{"compound": "a-In–Ga–Zn–O with cation ratio In:Ga:Zn = 1:3:2", "system": "In atom (bonded to 5 O; to 4 O without the defect; 2.57 Å from the defect) at interstitial H (charge +1; as a hydroxyl; nearest metals Zn at 2.2 Å, Zn at 2.4 Å, In at 2.6 Å, Zn at 2.6 Å and Ga at 2.9 Å)", "method": "LAK on r²SCAN geometries", "remark": "such values missed their lab check, which had only other elements; a learned potential made the glass", "¹¹⁵In NQCC (C_Q) [MHz]": -221}
{"compound": "pristine (001) facet of C54-type TiSi2", "system": "Se atom (in HSe; bonded to H, and to Si and Ti of the surface) of reacted H2Se (split into HSe (on Si and Ti) and H (on Si and Ti)), adsorbed at an areal density of 0.64/nm²", "method": "RPBE ΔSCF on r²SCAN+rVV10 geometries", "remark": "not checked against measurements; the thin slab distorts; the surface is metastable, as it has a lower form; other products may be lower", "XPS chemical shift of Se 3d5/2 vs. Se bonded to 2 H in H2Se(g) (adsorbate-free surface work function added) [eV]": -3.93}
{"compound": "the reaction Hf(N(CH3)2)3(NH2)(Cp)* → Hf(N(CH3)2)3Cp(NH)* + H* on Hf/N-terminated HfN(100)", "method": "RPBE//rev-vdW-DF2", "remark": "only an estimate, as no saddle converged", "reaction barrier measured from the adsorbed reactant [eV]": 1.11}
{"compound": "the reaction CHCOH* → CHCO* + H* on Al/Ru-terminated RuAl(110)", "method": "harmonic transition-state theory on RPBE//rev-vdW-DF2", "200 °C forward rate constant, log10(k/s⁻¹)": 5.4, "300 °C forward rate constant, log10(k/s⁻¹)": 6.8, "400 °C forward rate constant, log10(k/s⁻¹)": 7.8, "base-10 logarithm of the per-site reverse rate constant in s⁻¹ at 300 °C and unit coverages": 3.2, "log₁₀ of the surface reaction probability per collision from the gas phase at 300 °C": 0.0}